Calculated properties

Within DFT (r2SCAN), a near-interfacial dangling bond on a C atom that replaces a top-layer Si and bonds to three other C atoms in SiO2-covered polar-face 4H-SiC (model 4) (0.9 Å into the 4H-SiC from interface 1, the Si face, (0001), of 4H-SiC against SiO2, total charge +1, reaction: C-H + H on an anion → bare C + H2) (remark: one path at one site in one model; the same calculation in HSE06 missed its lab check) is found to have an energy of the transition state relative to the neutral dangling bond alone, H2 in the gas and a hole at the valence edge of 4H-SiC of 0.00 eV and an energy of the final state relative to the neutral dangling bond alone, H2 in the gas and a hole at the valence edge of 4H-SiC of -0.99 eV.

The reaction C4H12NOSi* + H2 → C4H13NOSi + H* at a full inhibitor layer of bis(dimethylamino)dimethylsilane (bound by SiMe2(NMe2)2 + H* → SiC4H12N* + C2H7N; 1.8 per nm²) on amorphous Al2O3 surface with an OH density of 7.2 nm⁻² (1.11 nm² periodic slab model) was studied in r²SCAN+rVV10 (remark: this method missed its lab check on layers' densities and losses; one patch of a glass that a learned potential made; the slab has a lower form), where its energy of the adsorbed products relative to the separated reactants equals 1.76 eV, its reaction energy from the separated reactants to the separated products equals 2.37 eV and its gaseous product desorption energy equals 0.61 eV.

tetragonal (P42/nmc) HfO2 with Eu on 6.25% of the cation sites and compensating vacancies on 1.56% of the O sites (stress-free, one quasi-random Hf30Eu2O63 cell) was studied in r²SCAN+rVV10 (remark: the tetragonal cell is distorted, and is tetragonal only on average; the cell is held, and may deform if free), where its effective frequency of the polar lattice vibrations equals 197 cm^-1.

the aqueous cleavage of the Si-N bond of Si(OH)3-N(SiH3)2 (a cluster model of silicon nitride) by water (helped by F⁻) (3 further explicit waters, etchant at 1 mol/L, an alternative to the lowest path found, associative path) was studied in ωB97M-V/SMD//B3LYP-D4 (remark: this method missed its lab check; ωB97M-V's Si-N barriers are far below those from measured etch rates), where its maximum Gibbs energy rise from the reactants or any minimum to a later transition state at 25 °C equals 103.4 kJ/mol.

the fourth intermediate in the aqueous cleavage of the Si-N bond of Si(NH2)2F-NHSiH3 (a cluster model of silicon nitride) by HF2⁻ (3 further explicit waters, etchant at 1 mol/L, associative path; at this point: adduct) was studied in ωB97M-V/SMD//B3LYP-D4, where its WBI of the Si–N bond to the leaving group equals 0.36, its IAO atomic charge at the Si centre equals 1.85 e and its leaving N atom charge (IAO) equals -0.93 e.

Within hybrid DFT (HSE06), a vacancy of Pt beside a vacancy of Se in free-standing monolayer 1T-PtSe2 (remark: such sites, shapes and spins missed their lab check) is found to have a M_tot (spin only, q = +1) of 1 μB, a M_tot (spin only, q = -1) of 1 μB and a M_tot (spin only, q = -2) of 0.0 μB.

the reaction Ni(Me-amd)* → Ni* + Me-amd* on Al/Ni-terminated NiAl(110) (Me-amd: N,N'-dimethylacetamidinate) was studied in r²SCAN+rVV10//rev-vdW-DF2 (remark: the same calculation in rev-vdW-DF2 missed its lab check; the saddle has no imaginary mode on a rigid slab), where its E_a from the adsorbed reactant equals 0.49 eV.

Within r²SCAN+rVV10, Ru(acac)3 adsorbed on amorphous Si3N4 with 4.3 NH2 and 4.3 NH per nm² (coverage 0.43 per nm², intact) (remark: one small patch, and a learned potential made the glass; the surface is metastable, as it has a lower form) is found to have a total Bader charge summed over the adsorbate atoms, net of nuclear charge of -0.03 e, a change in vacuum level on adsorption of -0.13 eV and an absolute net spin population of the adsorbate from Hirshfeld analysis of 1.00 μB.

the step in which adsorbed NH2 and adsorbed O react to give adsorbed NH and adsorbed OH on Ru(10-11) was studied in RPBE//rev-vdW-DF2 (remark: the barrier may be too low, as DFT didn't follow the whole path), where its activation energy E_a (reference: reactants adsorbed separately) equals 0.99 eV.

Within BEEF-vdW on rescaled rev-vdW-DF2 geometries, the phosphorus atom adsorbed on the (111) surface of copper (2.0 P atoms per nm², energetically preferred site) (remark: the same calculation in rev-vdW-DF2 missed its lab check on pure metals) is found to have an energy change on dissociating gaseous PH3 into one P adatom and 3/2 H2(g) (negative if energy is released) of -0.19 eV.

Within r²SCAN+SOC + Boltzmann transport with a constant mean free path, L10 IrTi (cell and coordinates from the r²SCAN meta-GGA) (remark: not checked against measurements; the lattice has imaginary phonons at 295 K in one or more functionals) is found to have a three-axis-averaged transverse orbital Δρ/ρ(0) at Bℓ = 100 T nm (ℓ the mean free path) of 0.33 %, a three-axis-averaged transverse orbital Δρ/ρ(0) at Bℓ = 1000 T nm (ℓ the mean free path) of 18 %, a three-axis-averaged longitudinal orbital magnetoresistance at Bλ = 100 T·nm of 0.089 % and a three-axis-averaged longitudinal orbital magnetoresistance at Bλ = 1000 T·nm of 3.6 %.

Within rev-vdW-DF2, CH overlayer on Ir(211) (periodic surface cell of 1.09 square nanometres) is found to have a Φ(θ = 0.9 nm⁻²) of 5.37 eV, an average net Bader charge on each adsorbate at 0.9 nm^-2 of -0.35 e, a Φ(θ = 3.7 nm⁻²) of 4.97 eV, an average net Bader charge on each adsorbate at 3.7 nm^-2 of -0.38 e, a Φ(θ = 5.5 nm⁻²) of 4.71 eV and an average net Bader charge on each adsorbate at 5.5 nm^-2 of -0.37 e.

TlAu3Rb2 (space group Pmma) (r2SCAN-optimized geometry with lattice parameters a < b < c) was studied in r²SCAN + Boltzmann transport with a constant mean free path (remark: not checked against measurements), where its three-axis-averaged transverse orbital Δρ/ρ(0) at Bℓ = 100 T nm (ℓ the mean free path) equals 3.6 %, its three-axis-averaged transverse orbital Δρ/ρ(0) at Bℓ = 1000 T nm (ℓ the mean free path) equals 160 %, its three-axis-averaged longitudinal orbital magnetoresistance at Bλ = 100 T·nm equals 1.2 % and its three-axis-averaged longitudinal orbital magnetoresistance at Bλ = 1000 T·nm equals 17 %.

SiBr2CH3* → SiBrCH3* + Br* on the Si-terminated Mo3Si(110) surface was studied in harmonic transition-state theory on optB88-vdW//rev-vdW-DF2 (remark: the same calculation in rev-vdW-DF2 missed its lab check on barriers), where its log10(k_1/s⁻¹), forward step, T = 200 °C equals 10.7, its log10(k_1/s⁻¹), forward step, T = 300 °C equals 11.1, its log10(k_1/s⁻¹), forward step, T = 400 °C equals 11.4 and its log10 of the reverse rate constant in s⁻¹ at 300 °C, per site at unit coverages equals 11.2.

A vacant Al site in AlCu3 (space group Pmmn) (axes labelled so that a is shorter than b) was studied in DFT (PBEsol) (remark: the same calculation in r2SCAN missed its lab check on diffusion in compounds; its lowest form is Cu vacancy plus Cu on Al's site), where its migration energy along a equals 1.17 eV, its activation energy for diffusion along a (formation + migration), stoichiometric crystal at 300 °C equals 2.57 eV, its diffusion barrier along [100] with the lowest metastable state along the pathway as the energy zero equals 1.11 eV, its E_TS for migration along [100], with the unreconstructed defect as the energy zero equals 0.92 eV, its b-axis migration barrier equals 1.17 eV and its activation energy Q for diffusion ∥ b, defect formation energy plus migration barrier, stoichiometric compound at 300 °C equals 2.57 eV.

A Ga atom (bonded to 6 O; 2.38 Å from the defect) at interstitial H (charge -1; as a hydroxyl; nearest metals Ga at 2.4 Å, Zn at 2.6 Å, In at 2.7 Å, Ga at 2.8 Å and In at 2.9 Å) in amorphous oxide with a metal composition of In:Ga:Zn = 3:2:1 was studied in DFT (r2SCAN) (remark: such values missed their lab check; a learned potential made the glass; it may ionize in a larger cell; metals trap two of the electrons, and in HSE06 such forms are almost never as stable as charge +1), where its ⁷¹Ga QCC (C_Q) equals 11.6 MHz and its asymmetry parameter η of the electric field gradient tensor equals 0.40.